DFT results

Formula, Space group, Method, Heat of formation [eV per atom]
tetragonal Mg7Fe3O10, P4/mmm, r²SCAN+U, -2.55
hexagonal Sr3(BO3)P, P63/mmc, DFT-r2SCAN, -2.57
tetragonal Li2BeGeO4, I-42m, DFT-r2SCAN, -2.31
Y2ScTl3, P-3m1, DFT-r2SCAN, -0.41
monoclinic CrAs2O7, P21, r²SCANh, -1.47
KRh(PO4)2, C2/m, DFT-r2SCAN, -1.86
orthorhombic Cs2ZrBi2, Ibam, DFT-PBE, -0.38
Nb9C8S2, P-6m2, DFT-PBE, -0.62
rhombohedral YZnScO4, R3m, DFT-HSE06, -3.04
orthorhombic Cs2AgBi, Cmme, r²SCAN+rVV10, -0.38
orthorhombic Ra3BaCo4O12, Pmm2, DFT-r2SCAN, -2.01
monoclinic Ti5O8, C2/m, DFT-r2SCAN, -3.18
monoclinic Co2O3 (cobaltic oxide), C2/m, r²SCAN+rVV10, -1.27
RbBiAl2O6, C2/m, r²SCAN+rVV10, -2.24
tetragonal Pb2MnO4, P42/mbc, DFT-r2SCAN, -1.58
monoclinic CrFeB8, P21, DFT-PBE, -0.23